Calculations on cubic SrReF6 [Fm-3m] with GGA-PBEsol yield a formation energy of -2.8 eV/atom.
With GGA-PBEsol, we obtain for Ca4FePtO8 [Cmmm] a formation energy of -2.2 eV/atom.
Calculations on hexagonal VNi3 [P6_3/mmc] with HSE (remark: doubtful: it includes the strain energy of another functional's geometry) yield a formation energy of -0.1 eV/atom.
Calculations on trigonal Co2GaGe2 [P-3m1] with DFT-LDA yield a formation energy of -0.2 eV/atom.
Calculations on monoclinic Ta4Ru5Co [C2/m] with GGA-PBEsol yield a formation energy of -0.3 eV/atom.
With SevenNet-l3i5+D3(BJ) (machine-learned potential), we obtain for ZrPt2S6 [C2/m] a formation energy of -0.8 eV/atom.
Calculations on Pb3SSeTe [C2/m] with GGA-PBEsol yield a formation energy of -0.5 eV/atom.
Calculations on monoclinic Y2CrMoCSi2 [Cm] with r²SCAN yield a formation energy of -0.6 eV/atom.
With r2SCAN+SOC, we obtain for HgZn2SeTe2 [Cm] (remark: doubtful: it includes the strain energy of another functional's geometry) a formation energy of -0.5 eV/atom.
With PET-MAD-S 1.6 (machine-learned potential), we obtain for Hg4ZnSe2Te3 [R3m] a formation energy of -0.3 eV/atom.
Calculations on tetragonal Ta2MoMnRu2 [I4mm] with GGA-PBEsol yield a formation energy of -0.1 eV/atom.
Calculations on rhombohedral Ga6AlN7 [R3m] with HSE (remark: doubtful: it includes the strain energy of another functional's geometry) yield a formation energy of -0.7 eV/atom.
With MACE-MPA-0 (machine-learned potential), we obtain for orthorhombic CuAg5ZnO8 [Immm] a formation energy of -0.4 eV/atom.
With PET-MAD-S 1.6 (machine-learned potential), we obtain for orthorhombic Be3ZnSeTe3 [Pmm2] a formation energy of -0.6 eV/atom.
With r2SCAN+rVV10, we obtain for Ge2ZrF8 [C2/m] (remark: doubtful: it includes the strain energy of another functional's geometry) a formation energy of -3.0 eV/atom.
Calculations on tetragonal TiNbAu8 [P4/m] with HSE yield a formation energy of -0.2 eV/atom.